Calculated properties

DFT (LDA) gives an isolated sheet of orthorhombic CoTeI (Pmmn) (layer count 1) a mean density of states in a window of roughly ±0.2 eV centred on EF of 0.468 states/eV per atom.

DFT-r2SCAN gives the (311) surface of Pu3Ga (Pm-3m) (8.0 Å film) (remark: not the ground state) a mean density of states in a window of roughly ±0.2 eV centred on EF of 1.429 states/eV per atom, a DOS spin polarization near EF of 46.25 % and a maximum site-projected spin moment of 5.530 μ_B.

optB86b-vdW gives the (110) surface of MgRuNiAl (F-43m) (4.2 Å film) a mean density of states in a window of roughly ±0.2 eV centred on EF of 1.308 states/eV per atom.

DFT-HSE06 gives the (110) facet of tetragonal Hf₂AgCu (P4mm) (film 9.4 angstroms in thickness) a mean density of states in a window of roughly ±0.2 eV centred on EF of 0.505 states/eV per atom.